DFT results

[r²SCAN] hexagonal AlB2 (#191): elastic stiffness constant C33 = 417.6 GPa, elastic stiffness constant C44 = 46.91 GPa, Poisson's ratio (Hill) = 0.227
[HSE06+D3(BJ)] P (P2/m): lowest ω_opt(Γ) (< 0 if imaginary) = 147.7 cm^-1
[r²SCAN] orthorhombic Mg4ZnS2Se3 (#44): cell volume per atom = 24 Å3/atom
[HSE12s] hexagonal Ti4AlC2S (#187): lowest ω_opt(Γ) (< 0 if imaginary) = 131.8 cm^-1
[HSE] cubic ZrMnCoGe (#216), (001) biaxial strain, ε = +1.5%: calculated direct gap E_g,dir = 1.472 eV, E_strain = 7.385 meV/atom, mean in-plane stress σ_∥ (positive = tensile) = 5.759 GPa
[r2SCAN+D3(BJ)] trigonal SeAs2O6F2 (#147): direction-averaged hole mass m_h (harmonic mean) = 3.214 m_e, maximum phonon frequency at Γ (simulation cell) = 863.7 cm^-1
[GGA-PBEsol] monoclinic GaAlS3 (#9): E_f = -0.9 eV per atom
[rVV10] monoclinic PtSBr2 (#11), (100) biaxial strain, ε = +1%: cell volume per atom = 26 Å3/atom
[GGA-PBEsol] Fe3Ge (Pm-3m), +1.6% biaxial strain in the (001) plane, other dimensions held: lowest ω_opt(Γ) (< 0 if imaginary) = 161.8 cm^-1
[LDA] tetragonal Y3Sc2Ga2N7 (#139), keeping the Y3Sc2In2N7 lattice: calculated E_gap = 0.2 eV
[TASK] tetragonal AgIn2PS2 (#119), keeping the AgIn2AsS2 lattice: calculated direct gap E_g,dir = 1.203 eV
[HSE06+BSE] ZrO2 (Pca21), -0.5% biaxial strain in the (010) plane: refractive index at 589 nm including excitonic effects = 2.346 [measured: unstrained ZrO2 (phase not stated): refractive index = 2.13]
[r²SCAN] rhombohedral SrRuHgH6 (#160): cell volume per atom = 11 Å3/atom
[GGA-PBEsol] tetragonal Ti2Pt2NiCuAl2 (#115), uniaxial strain ∥ [001]: -3%: lattice parameter a = 4.353 angstrom, lattice parameter c = 5.873 angstrom, ρ = 9.881 g/cm^3, average nearest-neighbor distance = 2.616 angstrom, shortest Ni–X distance (X in the first shell) = 2.607 angstrom, largest Ni–ligand distance in the first coordination shell = 2.626 angstrom
[HSEsol] rhombohedral MgCdZnSe3 (#160), keeping the MgCdZnS3 lattice: calculated E_gap = 2.5 eV
[GW (G₀W₀@PBEsol)] orthorhombic AlBP2 (#31): calculated direct gap E_g,dir = 1.317 eV